| formula | space group | system | theory | remark | result |
|---|---|---|---|---|---|
| Y2InAs | R-3m | - | r2SCAN+rVV10 | - | maximum ρλ over the transport axes 31.0 ×10⁻¹⁶ Ω m² |
| K2PbUBr8 | P2/m | - | r2SCAN+U shifted to the HSE06 gap | - | refractive index n at 35° from [100] (λ = 589 nm) 1.75; refractive index at 589 nm for light polarized along b 1.85; refractive index (589 nm, 37° from c) 1.86 |
| Tl4HgF4 | I4/m | - | r2SCAN+rVV10 | - | energy spacing of the two uppermost valence bands 0.91 eV |
| CoPtP | F-43m | - | r2SCAN | - | Co 3d electron count per atom (filled states) 7.9; centre of gravity of the occupied Co 3d states with respect to the Fermi energy -2.05 eV; Pt 5d electron count per atom (filled states) 8.7; centre of gravity of the occupied Pt 5d states with respect to the Fermi energy -4.77 eV; P 3p electron count per atom (filled states) 3.7; centre of gravity of the occupied P 3p states with respect to the Fermi energy -6.25 eV |
| Sc4Pd2ZnGa | R-3m | - | r2SCAN | - | average QTAIM charge of Sc 1.54 e; average QTAIM charge of Pd -1.86 e; average QTAIM charge of Zn -1.12 e; average QTAIM charge of Ga -1.33 e |
| Ca2HfIr4Ge3 | P-4m2 | - | r2SCAN | - | real part of the dielectric constant at a wavelength of 633 nm 2.6; imaginary permittivity ε″ at 633 nm 17 |
| TiNb2C3 | C2/m | - | r2SCAN | - | plasma frequency 5.67 eV; root-mean-square Fermi velocity 6.47 ×10⁵ m/s; product of electrical resistivity ρ and carrier mean free path λ 10.3 ×10⁻¹⁶ Ω m²; smallest intraband plasma frequency 5.30 eV; max. plasma freq. 6.06 eV; ρ0λ along the best axis 9.11 ×10⁻¹⁶ Ω m² |
| La2Cu2Al3 | C2/m | - | r2SCAN | - | L* value 81; CIE a* -1; color parameter b* 0.00; chroma (C*ab) 1 |
| La4SnSb2 | I-42d | - | r2SCAN+rVV10 | - | unscreened free-electron (Drude) plasma energy 1.87 eV; ħω of the lowest plasmon 13.13 eV; fraction of incident sunlight absorbed by an opaque specimen 57 %; VLT (10 nm film) 39 %; spectral extent of optical hyperbolicity 0.00 eV; mean interband ε″ (800–2500 nm) 16 |
| TbRhO3 | Pnma | - | r2SCAN | - | hole effective mass along [010] 1.6 m_e; hole effective mass along the a axis 3.2 m_e; c-axis hole effective mass 4.3 m_e |
| CuPO4 | Pnma | - | r2SCAN | elastically unstable | elastic stiffness constant C11 71.3 GPa; elastic stiffness constant C12 14.8 GPa; elastic stiffness constant C13 24.1 GPa; elastic stiffness constant C22 341 GPa; elastic stiffness constant C23 4.5 GPa; elastic stiffness constant C33 30.1 GPa |
| K3Sb4O10(BO3) | P-1 | - | r2SCAN | - | formation energy per atom -1.85 eV per atom |
| Na2HgPb | Cmcm | - | r2SCAN | - | average QTAIM charge of Na 0.79 e; average QTAIM charge of Hg -0.58 e; average QTAIM charge of Pb -1.00 e |
| LiSrBr3 | C2/c | - | r2SCAN+rVV10 shifted to the HSE06 gap | - | n (λ = 589 nm, E nearly ⊥ bc) 1.78; refractive index at 589 nm for light polarized along b 1.78; refractive index (589 nm, 6° from c) 1.80 |
| LiMg2OsH7 | P63/mmc | - | r2SCAN | - | magnitude of e²qQ/h at the Mg site 1.87 MHz; max. NQR freq. (Mg) 0.561 MHz |
| FeInNpO6 | P42nm | 237Np Mössbauer parameters | r2SCAN | - | isomer shift (IS) at the Np site relative to NpAl2 -60 mm/s |